Relaxed structures from a DFT study of Zr on Ta's site at the 1/2⟨111⟩ 71° mixed dislocation in Ta (Im-3m)

They can include metastable forms and reference structures, such as a clean host or a free molecule. Learned potentials proposed many of the starting structures, and made any amorphous part.

The defect in the dipole's cell (Ta413Zr), relaxed in PBEsol with the first 225 atoms held:
414
Lattice="30.8487 0 -0.4737 1.2608 27.9065 0.4453 0 0 8.5265" pbc="T T T"
Ta 18.21 3.347 -0.18
Ta 26.488 3.178 -0.105
Ta 22.396 5.496 -0.124
Ta 30.56 5.538 -0.113
Ta 26.447 7.771 -0.126
Ta 18.468 7.927 -0.065
Ta 14.782 10.532 0.032
Ta 14.874 15.332 0.028
Ta 7.152 10.682 0.148
Ta 10.999 13.112 0.087
Ta 3.541 8.005 0.234
Ta 10.897 8.396 0.165
Ta 4.018 3.467 0.433
Ta 8.194 5.916 0.442
Ta 8.321 1.388 0.553
Ta 16.731 1.161 0.71
Ta 12.544 3.618 0.685
Ta 20.988 3.244 0.791
Ta 25.112 5.465 0.83
Ta 16.938 5.655 0.817
Ta 29.119 7.811 0.797
Ta 29.246 3.231 0.864
Ta 21.11 7.844 0.857
Ta 17.312 10.373 0.935
Ta 13.34 8.198 1.018
Ta 13.573 13.009 0.996
Ta 13.613 17.757 0.997
Ta 9.647 20.142 1.04
Ta 13.698 22.417 1.038
Ta 9.606 24.735 1.019
Ta 5.402 26.893 0.951
Ta 6.077 8.172 1.098
Ta 9.707 10.812 1.052
Ta 9.69 15.467 1.05
Ta 13.751 26.983 1.077
Ta 2.459 5.63 1.303
Ta 2.677 1.157 1.415
Ta 6.875 3.611 1.431
Ta 11.108 1.388 1.567
Ta 19.551 1.027 1.691
Ta 15.388 3.482 1.689
Ta 11.217 5.923 1.664
Ta 23.741 3.183 1.763
Ta 27.831 5.48 1.782
Ta 19.676 5.563 1.765
Ta 23.771 7.785 1.788
Ta 19.88 10.25 1.843
Ta 15.867 8.04 1.885
Ta 8.526 8.387 1.937
Ta 16.119 12.861 1.906
Ta 16.213 17.662 1.913
Ta 8.203 26.988 1.936
Ta 12.26 10.707 1.957
Ta 8.401 13.1 2.016
Ta 12.291 15.434 1.957
Ta 8.356 17.796 2.011
Ta 12.322 20.127 1.968
Ta 16.417 22.349 1.992
Ta 8.263 22.433 1.974
Ta 12.353 24.729 1.994
Ta 4.626 10.489 2.079
Ta 16.543 26.885 2.065
Ta 0.925 7.888 2.187
Ta 1.184 3.33 2.306
Ta 5.258 5.752 2.266
Ta 5.515 1.293 2.397
Ta 9.711 3.66 2.478
Ta 13.907 1.295 2.568
Ta 26.488 3.178 2.737
Ta 18.21 3.347 2.662
Ta 22.396 5.496 2.718
Ta 30.56 5.538 2.73
Ta 14.147 5.773 2.69
Ta 26.447 7.771 2.716
Ta 18.468 7.927 2.778
Ta 14.782 10.532 2.874
Ta 10.998 13.112 2.929
Ta 14.874 15.332 2.871
Ta 10.988 17.809 2.925
Ta 14.983 20.069 2.899
Ta 10.982 22.448 2.926
Ta 6.848 24.683 2.892
Ta 10.978 27.022 2.926
Ta 10.897 8.396 3.007
Ta 7.152 10.682 2.99
Ta 15.106 24.668 2.965
Ta 3.541 8.005 3.076
Ta 4.018 3.467 3.275
Ta 8.194 5.916 3.284
Ta 8.321 1.388 3.396
Ta 12.544 3.618 3.527
Ta 16.731 1.161 3.552
Ta 20.988 3.244 3.633
Ta 29.119 7.81 3.639
Ta 29.246 3.231 3.706
Ta 25.112 5.465 3.672
Ta 16.938 5.655 3.659
Ta 21.11 7.844 3.699
Ta 17.312 10.373 3.777
Ta 13.573 13.009 3.838
Ta 13.613 17.757 3.839
Ta 5.402 26.893 3.793
Ta 6.078 8.172 3.94
Ta 13.341 8.199 3.86
Ta 9.707 10.812 3.894
Ta 9.69 15.466 3.893
Ta 9.647 20.142 3.882
Ta 13.698 22.417 3.88
Ta 9.606 24.735 3.861
Ta 13.751 26.983 3.919
Ta 2.459 5.63 4.145
Ta 2.677 1.157 4.257
Ta 6.875 3.611 4.273
Ta 11.108 1.388 4.409
Ta 19.551 1.027 4.533
Ta 15.388 3.482 4.531
Ta 11.216 5.923 4.506
Ta 23.74 3.183 4.605
Ta 27.831 5.48 4.624
Ta 19.676 5.563 4.607
Ta 23.771 7.785 4.63
Ta 15.867 8.04 4.727
Ta 19.88 10.25 4.685
Ta 16.119 12.861 4.748
Ta 8.527 8.387 4.779
Ta 12.26 10.707 4.799
Ta 12.291 15.434 4.799
Ta 16.213 17.662 4.755
Ta 12.322 20.127 4.81
Ta 16.417 22.349 4.834
Ta 8.263 22.433 4.816
Ta 12.353 24.729 4.836
Ta 8.203 26.988 4.778
Ta 4.626 10.489 4.921
Ta 8.401 13.1 4.858
Ta 8.356 17.796 4.853
Ta 16.543 26.885 4.907
Ta 0.925 7.888 5.029
Ta 1.184 3.33 5.148
Ta 5.258 5.752 5.108
Ta 5.515 1.293 5.239
Ta 9.711 3.66 5.32
Ta 13.907 1.295 5.41
Ta 18.21 3.347 5.504
Ta 14.147 5.773 5.532
Ta 26.488 3.178 5.58
Ta 22.396 5.496 5.561
Ta 30.56 5.538 5.572
Ta 26.447 7.771 5.558
Ta 18.468 7.927 5.62
Ta 14.782 10.532 5.716
Ta 14.874 15.332 5.713
Ta 14.984 20.069 5.741
Ta 6.848 24.683 5.734
Ta 10.897 8.396 5.849
Ta 7.152 10.682 5.833
Ta 10.999 13.113 5.771
Ta 10.988 17.809 5.767
Ta 10.982 22.448 5.768
Ta 15.106 24.668 5.807
Ta 10.978 27.022 5.768
Ta 3.541 8.005 5.918
Ta 4.018 3.467 6.117
Ta 8.194 5.916 6.127
Ta 8.321 1.388 6.238
Ta 16.731 1.161 6.394
Ta 12.544 3.618 6.369
Ta 20.988 3.244 6.476
Ta 29.246 3.231 6.548
Ta 25.112 5.465 6.514
Ta 16.938 5.655 6.501
Ta 21.11 7.843 6.541
Ta 29.119 7.811 6.482
Ta 17.312 10.373 6.619
Ta 5.402 26.893 6.635
Ta 13.341 8.198 6.702
Ta 9.707 10.812 6.736
Ta 13.573 13.009 6.68
Ta 9.69 15.467 6.735
Ta 13.613 17.757 6.681
Ta 9.647 20.142 6.724
Ta 13.698 22.417 6.722
Ta 9.606 24.735 6.703
Ta 6.077 8.172 6.782
Ta 13.751 26.983 6.761
Ta 2.459 5.63 6.987
Ta 2.677 1.157 7.099
Ta 6.875 3.611 7.115
Ta 11.108 1.388 7.251
Ta 11.217 5.923 7.347
Ta 19.551 1.027 7.376
Ta 23.741 3.183 7.447
Ta 15.388 3.482 7.373
Ta 19.676 5.563 7.45
Ta 27.831 5.48 7.467
Ta 23.771 7.785 7.473
Ta 19.88 10.25 7.527
Ta 15.867 8.04 7.57
Ta 8.527 8.387 7.621
Ta 12.26 10.707 7.641
Ta 16.119 12.861 7.591
Ta 12.291 15.434 7.642
Ta 16.213 17.662 7.598
Ta 8.203 26.988 7.62
Ta 8.401 13.1 7.7
Ta 8.356 17.796 7.695
Ta 12.322 20.127 7.653
Ta 16.417 22.349 7.676
Ta 8.263 22.433 7.659
Ta 12.353 24.729 7.678
Ta 16.543 26.885 7.75
Ta 4.626 10.49 7.763
Ta 0.925 7.888 7.871
Ta 1.184 3.33 7.99
Ta 5.258 5.752 7.95
Ta 5.515 1.293 8.081
Ta 9.712 3.66 8.162
Ta 13.907 1.295 8.252
Ta 14.147 5.772 8.374
Ta 10.988 17.809 8.61
Ta 14.983 20.069 8.584
Ta 10.982 22.448 8.611
Ta 6.848 24.683 8.577
Ta 15.106 24.668 8.65
Ta 10.978 27.022 8.611
Ta 22.341 0.93 -0.161
Ta 30.353 10.194 -0.191
Ta 30.262 14.942 -0.2
Ta 22.48 10.153 -0.083
Ta 26.403 12.442 -0.138
Ta 22.516 14.899 -0.083
Ta 30.694 1.023 -0.037
Ta 18.659 12.711 -0.026
Ta 19.156 22.257 0.099
Ta 3.281 12.799 0.207
Ta 23.55 24.294 0.236
Ta 19.363 26.75 0.205
Ta 27.772 26.534 0.362
Ta 27.947 22.048 0.497
Ta 25.114 0.893 0.832
Ta 25.105 10.102 0.831
Ta 29.001 12.504 0.767
Ta 25.09 14.789 0.83
Ta 28.937 17.228 0.773
Ta 25.164 19.499 0.765
Ta 21.218 12.578 0.886
Ta 17.431 15.198 0.94
Ta 21.304 17.375 0.884
Ta 17.622 19.985 0.978
Ta 5.534 22.374 1.026
Ta 1.235 24.452 0.955
Ta 5.829 12.969 1.111
Ta 5.74 17.719 1.103
Ta 1.711 19.906 1.15
Ta 21.947 22.139 1.072
Ta 17.885 24.564 1.095
Ta 2.087 10.318 1.183
Ta 1.963 15.111 1.177
Ta 22.186 26.617 1.191
Ta 26.385 24.26 1.286
Ta 30.584 26.626 1.36
Ta 30.848 22.168 1.491
Ta 27.737 10.116 1.746
Ta 27.689 14.81 1.739
Ta 31.465 17.422 1.673
Ta 27.892 0.928 1.821
Ta 23.801 12.475 1.8
Ta 23.828 17.195 1.8
Ta 27.548 19.544 1.844
Ta 19.97 15.047 1.85
Ta 20.219 19.87 1.872
Ta 4.063 24.584 1.924
Ta 4.319 20.024 2.041
Ta 0.729 12.635 2.147
Ta 4.515 15.277 2.08
Ta 24.888 21.993 2.108
Ta 20.707 24.429 2.071
Ta 24.984 26.525 2.194
Ta 29.229 24.315 2.326
Ta 30.262 14.943 2.643
Ta 30.013 19.743 2.65
Ta 22.342 0.93 2.681
Ta 30.353 10.194 2.651
Ta 26.403 12.444 2.705
Ta 26.382 17.1 2.703
Ta 22.74 19.706 2.734
Ta 30.694 1.023 2.805
Ta 22.48 10.153 2.759
Ta 18.659 12.711 2.816
Ta 22.516 14.899 2.761
Ta 18.777 17.537 2.822
Ta 2.572 26.759 2.816
Ta 2.787 22.284 2.925
Ta 19.157 22.257 2.942
Ta 3.281 12.799 3.05
Ta 7.092 15.406 2.988
Ta 3.157 17.593 3.045
Ta 6.974 20.102 2.958
Ta 19.363 26.75 3.047
Ta 23.553 24.294 3.077
Ta 27.772 26.533 3.204
Ta 27.922 22.012 3.314
Ta 29 12.505 3.608
Ta 28.938 17.233 3.606
Ta 25.177 19.513 3.599
Ta 25.114 0.894 3.673
Ta 25.105 10.102 3.674
Ta 21.217 12.577 3.728
Ta 25.093 14.797 3.67
Ta 21.304 17.374 3.725
Ta 17.431 15.198 3.783
Ta 17.622 19.986 3.819
Ta 1.234 24.45 3.797
Ta 5.74 17.718 3.945
Ta 21.955 22.138 3.914
Ta 5.535 22.375 3.868
Ta 17.885 24.564 3.937
Ta 2.087 10.318 4.025
Ta 5.829 12.969 3.954
Ta 1.962 15.114 4.019
Ta 1.702 19.908 3.993
Ta 22.187 26.616 4.033
Ta 26.385 24.261 4.128
Ta 30.583 26.625 4.201
Ta 30.845 22.167 4.33
Ta 31.465 17.422 4.516
Ta 27.737 10.116 4.587
Ta 23.801 12.476 4.641
Ta 27.692 14.81 4.581
Ta 23.825 17.196 4.641
Ta 27.556 19.538 4.639
Ta 27.891 0.927 4.663
Ta 19.971 15.048 4.693
Ta 20.22 19.871 4.713
Ta 4.062 24.584 4.766
Ta 4.515 15.277 4.923
Ta 4.319 20.025 4.882
Ta 20.709 24.428 4.913
Ta 0.729 12.635 4.989
Ta 24.909 21.993 4.958
Ta 24.982 26.529 5.035
Ta 29.23 24.318 5.166
Ta 22.341 0.93 5.523
Ta 30.353 10.194 5.493
Ta 26.402 12.443 5.547
Ta 30.265 14.939 5.483
Ta 26.38 17.095 5.537
Ta 30.022 19.744 5.484
Ta 30.693 1.023 5.647
Ta 22.48 10.154 5.601
Ta 22.516 14.897 5.603
Ta 22.736 19.706 5.579
Ta 18.659 12.711 5.658
Ta 18.777 17.537 5.664
Ta 2.57 26.758 5.658
Ta 7.092 15.406 5.831
Ta 6.973 20.102 5.8
Ta 2.788 22.284 5.768
Ta 19.157 22.257 5.783
Ta 3.28 12.8 5.892
Ta 3.158 17.594 5.886
Ta 23.552 24.295 5.918
Ta 19.364 26.75 5.889
Ta 27.77 26.536 6.048
Ta 27.917 22.06 6.124
Ta 28.943 17.215 6.438
Ta 25.155 19.505 6.429
Ta 25.114 0.895 6.516
Ta 25.105 10.101 6.516
Ta 29.001 12.504 6.451
Ta 25.093 14.795 6.512
Ta 21.217 12.577 6.57
Ta 17.431 15.198 6.625
Ta 21.303 17.372 6.569
Ta 1.232 24.448 6.641
Ta 17.623 19.985 6.661
Ta 5.534 22.375 6.71
Ta 5.829 12.969 6.795
Ta 5.74 17.718 6.788
Ta 1.705 19.907 6.834
Ta 21.948 22.14 6.757
Ta 17.885 24.564 6.779
Ta 2.087 10.318 6.867
Ta 1.964 15.114 6.863
Ta 22.187 26.616 6.875
Ta 26.381 24.264 6.971
Ta 30.584 26.627 7.044
Ta 30.823 22.156 7.175
Ta 27.737 10.115 7.43
Ta 27.691 14.806 7.423
Ta 31.461 17.422 7.357
Ta 27.892 0.929 7.506
Ta 23.801 12.474 7.483
Ta 19.97 15.047 7.535
Ta 23.831 17.197 7.484
Zr 27.552 19.581 7.504
Ta 20.218 19.87 7.556
Ta 4.063 24.584 7.608
Ta 4.319 20.025 7.724
Ta 0.729 12.635 7.832
Ta 4.516 15.277 7.765
Ta 24.88 21.993 7.798
Ta 20.707 24.43 7.755
Ta 24.983 26.528 7.877
Ta 29.228 24.319 8.01
Ta 26.377 17.073 8.395
Ta 22.738 19.71 8.421
Ta 30.046 19.733 8.358
Ta 18.777 17.536 8.506
Ta 2.571 26.759 8.499
Ta 6.974 20.102 8.643
Ta 2.785 22.286 8.607
Ta 7.092 15.406 8.673
Ta 3.157 17.591 8.726

The defect in the dipole's cell (Ta413Zr), relaxed in PBEsol with the first 219 atoms held:
414
Lattice="30.8487 0 -0.4737 1.2608 27.9065 0.4453 0 0 8.5265" pbc="T T T"
Ta 18.21 3.347 -0.18
Ta 26.488 3.178 -0.105
Ta 22.396 5.496 -0.124
Ta 30.56 5.538 -0.113
Ta 26.447 7.771 -0.126
Ta 18.468 7.927 -0.065
Ta 30.692 1.021 -0.037
Ta 14.782 10.532 0.032
Ta 7.152 10.682 0.148
Ta 10.999 13.112 0.087
Ta 7.092 15.407 0.147
Ta 3.541 8.005 0.234
Ta 10.897 8.396 0.165
Ta 4.018 3.467 0.433
Ta 8.194 5.916 0.442
Ta 8.321 1.388 0.553
Ta 16.731 1.161 0.71
Ta 12.544 3.618 0.685
Ta 20.988 3.244 0.791
Ta 25.112 5.465 0.83
Ta 16.938 5.655 0.817
Ta 29.119 7.811 0.797
Ta 29.246 3.231 0.864
Ta 21.11 7.844 0.857
Ta 17.312 10.373 0.935
Ta 13.34 8.198 1.018
Ta 13.573 13.009 0.996
Ta 13.613 17.757 0.997
Ta 9.647 20.142 1.04
Ta 5.534 22.376 1.026
Ta 13.698 22.417 1.038
Ta 9.606 24.735 1.019
Ta 5.402 26.893 0.951
Ta 6.077 8.172 1.098
Ta 9.707 10.812 1.052
Ta 5.829 12.969 1.112
Ta 9.69 15.467 1.05
Ta 5.74 17.719 1.105
Ta 13.751 26.983 1.077
Ta 2.086 10.318 1.183
Ta 2.459 5.63 1.303
Ta 2.677 1.157 1.415
Ta 6.875 3.611 1.431
Ta 11.108 1.388 1.567
Ta 15.388 3.482 1.689
Ta 11.217 5.923 1.664
Ta 23.741 3.183 1.763
Ta 27.831 5.48 1.782
Ta 19.676 5.563 1.765
Ta 23.771 7.785 1.788
Ta 15.867 8.04 1.885
Ta 8.526 8.387 1.937
Ta 8.203 26.988 1.936
Ta 12.26 10.707 1.957
Ta 8.401 13.1 2.016
Ta 12.291 15.434 1.957
Ta 8.356 17.796 2.011
Ta 12.322 20.127 1.968
Ta 8.263 22.433 1.974
Ta 12.353 24.729 1.994
Ta 4.626 10.489 2.079
Ta 0.925 7.888 2.187
Ta 1.184 3.33 2.306
Ta 5.258 5.752 2.266
Ta 5.515 1.293 2.397
Ta 9.711 3.66 2.478
Ta 13.907 1.295 2.568
Ta 26.488 3.178 2.737
Ta 18.21 3.347 2.662
Ta 22.396 5.496 2.718
Ta 30.56 5.538 2.73
Ta 14.147 5.773 2.69
Ta 26.447 7.771 2.716
Ta 30.692 1.021 2.806
Ta 18.468 7.927 2.778
Ta 14.782 10.532 2.874
Ta 10.998 13.112 2.929
Ta 10.988 17.809 2.925
Ta 10.982 22.448 2.926
Ta 6.848 24.683 2.892
Ta 10.978 27.022 2.926
Ta 10.897 8.396 3.007
Ta 7.152 10.682 2.99
Ta 7.092 15.407 2.989
Ta 6.974 20.103 2.959
Ta 3.541 8.005 3.076
Ta 4.018 3.467 3.275
Ta 8.194 5.916 3.284
Ta 8.321 1.388 3.396
Ta 12.544 3.618 3.527
Ta 16.731 1.161 3.552
Ta 20.988 3.244 3.633
Ta 29.119 7.81 3.639
Ta 29.246 3.231 3.706
Ta 25.112 5.465 3.672
Ta 16.938 5.655 3.659
Ta 21.11 7.844 3.699
Ta 17.312 10.373 3.777
Ta 13.573 13.009 3.838
Ta 13.613 17.757 3.839
Ta 5.402 26.893 3.793
Ta 6.078 8.172 3.94
Ta 13.341 8.199 3.86
Ta 9.707 10.812 3.894
Ta 9.69 15.466 3.893
Ta 5.74 17.719 3.947
Ta 9.647 20.142 3.882
Ta 5.534 22.376 3.869
Ta 13.698 22.417 3.88
Ta 9.606 24.735 3.861
Ta 13.751 26.983 3.919
Ta 2.086 10.318 4.026
Ta 5.829 12.969 3.954
Ta 2.459 5.63 4.145
Ta 2.677 1.157 4.257
Ta 6.875 3.611 4.273
Ta 11.108 1.388 4.409
Ta 15.388 3.482 4.531
Ta 11.216 5.923 4.506
Ta 23.74 3.183 4.605
Ta 27.831 5.48 4.624
Ta 19.676 5.563 4.607
Ta 23.771 7.785 4.63
Ta 15.867 8.04 4.727
Ta 8.527 8.387 4.779
Ta 12.26 10.707 4.799
Ta 12.291 15.434 4.799
Ta 12.322 20.127 4.81
Ta 8.263 22.433 4.816
Ta 12.353 24.729 4.836
Ta 8.203 26.988 4.778
Ta 4.626 10.489 4.921
Ta 8.401 13.1 4.858
Ta 8.356 17.796 4.853
Ta 0.925 7.888 5.029
Ta 1.184 3.33 5.148
Ta 5.258 5.752 5.108
Ta 5.515 1.293 5.239
Ta 9.711 3.66 5.32
Ta 13.907 1.295 5.41
Ta 18.21 3.347 5.504
Ta 14.147 5.773 5.532
Ta 30.692 1.021 5.648
Ta 26.488 3.178 5.58
Ta 22.396 5.496 5.561
Ta 30.56 5.538 5.572
Ta 26.447 7.771 5.558
Ta 18.468 7.927 5.62
Ta 14.782 10.532 5.716
Ta 6.848 24.683 5.734
Ta 10.897 8.396 5.849
Ta 7.152 10.682 5.833
Ta 10.999 13.113 5.771
Ta 7.092 15.407 5.831
Ta 10.988 17.809 5.767
Ta 6.974 20.103 5.801
Ta 10.982 22.448 5.768
Ta 10.978 27.022 5.768
Ta 3.541 8.005 5.918
Ta 4.018 3.467 6.117
Ta 8.194 5.916 6.127
Ta 8.321 1.388 6.238
Ta 16.731 1.161 6.394
Ta 12.544 3.618 6.369
Ta 20.988 3.244 6.476
Ta 29.246 3.231 6.548
Ta 25.112 5.465 6.514
Ta 16.938 5.655 6.501
Ta 21.11 7.843 6.541
Ta 29.119 7.811 6.482
Ta 17.312 10.373 6.619
Ta 5.402 26.893 6.635
Ta 13.341 8.198 6.702
Ta 9.707 10.812 6.736
Ta 13.573 13.009 6.68
Ta 9.69 15.467 6.735
Ta 13.613 17.757 6.681
Ta 9.647 20.142 6.724
Ta 5.534 22.376 6.711
Ta 13.698 22.417 6.722
Ta 9.606 24.735 6.703
Ta 6.077 8.172 6.782
Ta 5.829 12.969 6.796
Ta 5.74 17.719 6.789
Ta 13.751 26.983 6.761
Ta 2.086 10.318 6.868
Ta 2.459 5.63 6.987
Ta 2.677 1.157 7.099
Ta 6.875 3.611 7.115
Ta 11.108 1.388 7.251
Ta 11.217 5.923 7.347
Ta 23.741 3.183 7.447
Ta 15.388 3.482 7.373
Ta 19.676 5.563 7.45
Ta 27.831 5.48 7.467
Ta 23.771 7.785 7.473
Ta 15.867 8.04 7.57
Ta 8.527 8.387 7.621
Ta 12.26 10.707 7.641
Ta 12.291 15.434 7.642
Ta 8.203 26.988 7.62
Ta 8.401 13.1 7.7
Ta 8.356 17.796 7.695
Ta 12.322 20.127 7.653
Ta 8.263 22.433 7.659
Ta 12.353 24.729 7.678
Ta 4.626 10.49 7.763
Ta 0.925 7.888 7.871
Ta 1.184 3.33 7.99
Ta 5.258 5.752 7.95
Ta 5.515 1.293 8.081
Ta 9.712 3.66 8.162
Ta 13.907 1.295 8.252
Ta 14.147 5.772 8.374
Ta 10.988 17.809 8.61
Ta 6.974 20.103 8.643
Ta 10.982 22.448 8.611
Ta 6.848 24.683 8.577
Ta 10.978 27.022 8.611
Ta 22.342 0.933 -0.163
Ta 30.353 10.193 -0.191
Ta 30.266 14.941 -0.196
Ta 22.479 10.154 -0.083
Ta 26.401 12.442 -0.135
Ta 22.519 14.899 -0.08
Ta 18.659 12.712 -0.025
Ta 14.873 15.332 0.029
Ta 19.157 22.26 0.102
Ta 3.281 12.799 0.208
Ta 23.542 24.311 0.231
Ta 19.359 26.752 0.204
Ta 27.775 26.53 0.359
Ta 27.895 21.998 0.459
Ta 25.117 0.895 0.829
Ta 25.104 10.101 0.832
Ta 29.001 12.503 0.768
Ta 25.093 14.792 0.829
Ta 28.939 17.224 0.767
Zr 25.203 19.571 0.751
Ta 21.217 12.578 0.885
Ta 17.431 15.198 0.942
Ta 21.314 17.375 0.887
Ta 17.623 19.985 0.981
Ta 1.226 24.446 0.953
Ta 21.963 22.133 1.067
Ta 17.882 24.566 1.095
Ta 1.966 15.111 1.179
Ta 1.709 19.907 1.153
Ta 22.182 26.623 1.189
Ta 26.386 24.265 1.272
Ta 30.579 26.62 1.359
Ta 30.834 22.162 1.486
Ta 19.549 1.029 1.692
Ta 27.736 10.115 1.745
Ta 27.691 14.807 1.741
Ta 31.47 17.418 1.675
Ta 27.893 0.926 1.82
Ta 19.879 10.249 1.844
Ta 23.801 12.475 1.8
Ta 23.828 17.188 1.811
Ta 27.599 19.514 1.83
Ta 16.118 12.861 1.907
Ta 19.971 15.049 1.85
Ta 16.212 17.661 1.915
Ta 20.222 19.87 1.875
Ta 4.059 24.583 1.924
Ta 4.32 20.025 2.044
Ta 16.418 22.349 1.992
Ta 0.729 12.634 2.147
Ta 4.516 15.277 2.082
Ta 24.867 22.05 2.13
Ta 20.7 24.432 2.067
Ta 16.541 26.885 2.066
Ta 24.989 26.535 2.188
Ta 29.218 24.303 2.323
Ta 30.265 14.939 2.644
Ta 22.342 0.932 2.679
Ta 30.353 10.193 2.651
Ta 26.402 12.443 2.707
Ta 26.389 17.094 2.715
Ta 30.026 19.737 2.66
Ta 22.479 10.154 2.759
Ta 18.66 12.712 2.817
Ta 22.517 14.896 2.763
Ta 18.778 17.538 2.824
Ta 22.741 19.711 2.751
Ta 2.567 26.757 2.815
Ta 14.873 15.332 2.871
Ta 14.984 20.068 2.9
Ta 2.784 22.283 2.926
Ta 19.155 22.257 2.941
Ta 3.159 17.594 3.046
Ta 15.106 24.667 2.965
Ta 19.36 26.752 3.046
Ta 3.281 12.798 3.051
Ta 23.541 24.309 3.075
Ta 27.777 26.531 3.202
Ta 27.878 21.999 3.3
Ta 29.001 12.504 3.609
Ta 28.945 17.224 3.609
Ta 25.198 19.528 3.616
Ta 25.117 0.894 3.671
Ta 25.104 10.102 3.674
Ta 21.218 12.578 3.729
Ta 25.092 14.796 3.671
Ta 21.31 17.374 3.727
Ta 17.432 15.199 3.784
Ta 17.624 19.985 3.823
Ta 1.224 24.444 3.795
Ta 21.939 22.144 3.911
Ta 17.882 24.565 3.937
Ta 1.965 15.112 4.021
Ta 1.706 19.908 3.997
Ta 22.183 26.621 4.032
Ta 26.382 24.261 4.115
Ta 30.579 26.62 4.201
Ta 30.829 22.16 4.328
Ta 19.548 1.029 4.534
Ta 31.47 17.42 4.52
Ta 27.736 10.115 4.587
Ta 23.801 12.477 4.643
Ta 27.691 14.81 4.582
Ta 23.833 17.204 4.643
Ta 27.893 0.926 4.662
Ta 19.879 10.249 4.685
Ta 16.118 12.861 4.749
Ta 19.973 15.049 4.694
Ta 27.576 19.521 4.659
Ta 20.225 19.87 4.716
Ta 16.212 17.662 4.757
Ta 16.417 22.348 4.835
Ta 4.059 24.583 4.766
Ta 4.516 15.277 4.924
Ta 4.321 20.026 4.886
Ta 24.86 22.003 4.941
Ta 20.699 24.434 4.911
Ta 16.541 26.885 4.907
Ta 0.729 12.633 4.989
Ta 24.987 26.532 5.031
Ta 29.217 24.302 5.165
Ta 22.342 0.932 5.521
Ta 30.353 10.193 5.493
Ta 26.402 12.443 5.548
Ta 30.266 14.94 5.486
Ta 26.388 17.098 5.549
Ta 30.021 19.737 5.504
Ta 22.479 10.154 5.602
Ta 22.519 14.9 5.604
Ta 22.751 19.712 5.587
Ta 18.659 12.712 5.659
Ta 14.873 15.332 5.714
Ta 18.779 17.536 5.664
Ta 14.983 20.068 5.742
Ta 2.567 26.757 5.657
Ta 2.784 22.283 5.768
Ta 19.155 22.258 5.784
Ta 15.106 24.668 5.808
Ta 3.281 12.799 5.893
Ta 3.16 17.594 5.888
Ta 23.542 24.307 5.915
Ta 19.358 26.753 5.888
Ta 27.775 26.526 6.042
Ta 27.893 21.998 6.148
Ta 25.208 19.533 6.413
Ta 25.117 0.894 6.513
Ta 25.104 10.102 6.516
Ta 29.001 12.503 6.451
Ta 25.095 14.796 6.513
Ta 28.943 17.221 6.451
Ta 21.217 12.578 6.57
Ta 17.432 15.198 6.626
Ta 21.31 17.375 6.57
Ta 1.226 24.445 6.637
Ta 17.624 19.984 6.664
Ta 1.708 19.907 6.837
Ta 21.937 22.145 6.751
Ta 17.882 24.565 6.779
Ta 1.965 15.112 6.863
Ta 22.181 26.623 6.873
Ta 26.381 24.26 6.957
Ta 30.579 26.62 7.043
Ta 30.835 22.161 7.17
Ta 19.548 1.029 7.376
Ta 27.736 10.116 7.43
Ta 27.694 14.802 7.423
Ta 31.471 17.421 7.361
Ta 27.893 0.926 7.504
Ta 19.879 10.249 7.528
Ta 23.8 12.475 7.484
Ta 19.973 15.047 7.536
Ta 23.834 17.2 7.476
Ta 27.593 19.508 7.492
Ta 16.118 12.861 7.591
Ta 16.212 17.662 7.599
Ta 20.217 19.868 7.558
Ta 4.059 24.583 7.609
Ta 4.32 20.025 7.728
Ta 16.418 22.348 7.677
Ta 16.541 26.885 7.75
Ta 0.729 12.634 7.832
Ta 4.516 15.277 7.766
Ta 24.835 22.04 7.757
Ta 20.698 24.435 7.753
Ta 24.987 26.534 7.874
Ta 29.219 24.302 8.007
Ta 30.024 19.74 8.345
Ta 26.392 17.072 8.383
Ta 22.717 19.7 8.406
Ta 18.779 17.534 8.51
Ta 2.568 26.757 8.499
Ta 14.983 20.068 8.584
Ta 2.785 22.284 8.61
Ta 15.106 24.667 8.649
Ta 3.16 17.593 8.731
